Calculated properties

hybrid DFT (HSE06) run on Gd12Nb3AsO28 (space group No. 12) finished: calculated band gap = 4.46 eV